Simulation summary

crystal & space group & system & theory & remark & result \\
\hline
SrCa8Pd6 & R-3 & neutral strontium interstitial, 30-atom host supercell & r2SCAN-L & - & density of states within about 0.4 eV of the Fermi energy 0.457 states/eV per atom \\
Ni4Au2Cu2Ag & Cm & - & r2SCAN & - & density of states within about 0.4 eV of the Fermi energy 0.911 states/eV per atom; spin polarization around the Fermi energy -55.46 %; maximum local spin moment 0.510 Bohr magnetons; alloy formation enthalpy from the C2/m parent compounds Ni4Au2Ag3 and Ni4Au2Cu3 11.85 meV/atom \\
Hf2CSe & R3m & Sn substituting for Hf (site 1 of 2), 1 in 14 & r2SCAN+SOC & - & density of states within about 0.4 eV of the Fermi energy 0.207 states/eV per atom \\
La3Cu & P4/mmm & yttrium at the lanthanum position (12-fold site), 1-in-24 replacement & vdW-DF3-opt2 & - & density of states within about 0.4 eV of the Fermi energy 1.259 states/eV per atom \\
SnTe2 (tin ditelluride) & I4/mmm & - & N12 & - & density of states within about 0.4 eV of the Fermi energy 0.605 states/eV per atom \\
Fe2PtNiN & P4/mmm & ruthenium at the iron position, 1-in-12 replacement & r2SCAN & - & density of states within about 0.4 eV of the Fermi energy 0.614 states/eV per atom; spin polarization around the Fermi energy -59.75 %; net spin magnetisation per cell 38.97 Bohr magnetons; maximum local spin moment 2.941 Bohr magnetons \\
TaW2S5Se & Cm & P substituting for S (site 3 of 3), 20% P & optB88-vdW & - & density of states within about 0.4 eV of the Fermi energy 0.557 states/eV per atom \\
MgScPdNi & F-43m & neutral palladium monovacancy, 32-atom host supercell & LDA & - & density of states within about 0.4 eV of the Fermi energy 0.628 states/eV per atom \\
ScNiAl5 & P4/mmm & - & MS-PBEl & - & density of states within about 0.4 eV of the Fermi energy 0.306 states/eV per atom \\
Y3Ag3Al8 & C2/m & zinc at the aluminum position (5-fold site), 1-in-16 replacement & optB88-vdW & - & density of states within about 0.4 eV of the Fermi energy 0.321 states/eV per atom \\
MgPd2Cu & I4/mmm & - & r2SCAN+SOC & - & density of states within about 0.4 eV of the Fermi energy 0.230 states/eV per atom \\
BaRhPt2Ga4 & R-3m & - & AM05 & - & density of states within about 0.4 eV of the Fermi energy 0.423 states/eV per atom \\
Mo5CuAl2 & P-4m2 & neutral molybdenum-on-copper antisite, 32-atom host supercell & N12 & - & density of states within about 0.4 eV of the Fermi energy 0.618 states/eV per atom \\
HfGaS & P4/nmm & neutral hafnium monovacancy, 24-atom host supercell & PBEsol & - & density of states within about 0.4 eV of the Fermi energy 0.474 states/eV per atom \\
GaAl3N2SbAs & Cm & - & PBEsol & - & density of states within about 0.4 eV of the Fermi energy 0.265 states/eV per atom \\
La2Ni4AuSb3 & P-4m2 & - & r2SCAN+rVV10 & - & density of states within about 0.4 eV of the Fermi energy 0.564 states/eV per atom \\
Ta4MoS3Se7 & Cm & chlorine at the sulfur position (site 1 of 3), 1-in-9 replacement & HSE06+D3(BJ) & doubtful: the cells may differ in a second way, such as a distortion that only some of them made, so their differences needn't come from the stated change & density of states within about 0.4 eV of the Fermi energy 0.398 states/eV per atom \\
CrAl3 & I4/mmm & manganese at the chromium position, 1-in-8 replacement & r2SCAN+rVV10 & - & density of states within about 0.4 eV of the Fermi energy 0.256 states/eV per atom; net spin magnetisation per cell 0.005 Bohr magnetons; maximum local spin moment 3.118 Bohr magnetons \\
CoPt3 & Pmmm & zinc at the platinum position (next to 4 Co and 8 Pt), Zn doping level: 4.17% & PBEsol & - & density of states within about 0.4 eV of the Fermi energy 1.203 states/eV per atom; spin polarization around the Fermi energy -27.07 %; net spin magnetisation per cell 22.18 Bohr magnetons; maximum local spin moment 1.963 Bohr magnetons \\
face-centered cubic aluminum & - & neutral oxygen interstitial, 27-atom host supercell & PBEsol & doubtful: the k-mesh, or the interpolation on it, may be too coarse & density of states within about 0.4 eV of the Fermi energy 0.384 states/eV per atom \\
V3Cu2 & I4/mmm & nickel at the copper position, 1-in-10 replacement & HSE06 & - & density of states within about 0.4 eV of the Fermi energy 0.524 states/eV per atom \\
Mg2HfGa5 & C2/m & - & BEEF-vdW & doubtful & density of states within about 0.4 eV of the Fermi energy 0.374 states/eV per atom \\
La2Ir4CuAs3 & P-4m2 & - & HSE06 & - & density of states within about 0.4 eV of the Fermi energy 0.259 states/eV per atom \\
PtZn3 & C2/m & neutral zinc monovacancy (site 2 of 3), 32-atom host supercell & PBEsol & - & density of states within about 0.4 eV of the Fermi energy 0.307 states/eV per atom \\
HfIrRhSn & I-4m2 & neutral hafnium monovacancy, 32-atom host supercell & r2SCAN & doubtful & density of states within about 0.4 eV of the Fermi energy 0.305 states/eV per atom \\
Pt5Sn & Cmmm & neutral tin monovacancy, 36-atom host supercell & r2SCAN & - & density of states within about 0.4 eV of the Fermi energy 0.805 states/eV per atom \\
W3ReS2Se6 & Pm & vanadium at the tungsten position (site 2 of 3), 1-in-6 replacement & r2SCAN+D3(BJ) & - & density of states within about 0.4 eV of the Fermi energy 0.272 states/eV per atom \\
Mn23C6 & Fm-3m & copper at the manganese position (12-fold site), 1-in-23 replacement & optPBE-vdW & doubtful & density of states within about 0.4 eV of the Fermi energy 1.032 states/eV per atom; spin polarization around the Fermi energy 6.44 %; net spin magnetisation per cell 12.31 Bohr magnetons; maximum local spin moment 2.403 Bohr magnetons \\
Zr3SiO & Cmcm & Pb substituting for Zr (site 2 of 2), 8.33% Pb & HISS & - & density of states within about 0.4 eV of the Fermi energy 0.363 states/eV per atom \\
La3ScNi8 & Cm & neutral nickel monovacancy (site 1 of 4), 36-atom host supercell & PBEsol & - & density of states within about 0.4 eV of the Fermi energy 0.697 states/eV per atom \\
Ag12InSn3 & P4/mmm & neutral silver monovacancy (site 3 of 5), 32-atom host supercell & PBEsol & - & density of states within about 0.4 eV of the Fermi energy 0.336 states/eV per atom \\
AuInSn & P6_3mc & - & HSE06 & - & density of states within about 0.4 eV of the Fermi energy 0.364 states/eV per atom \\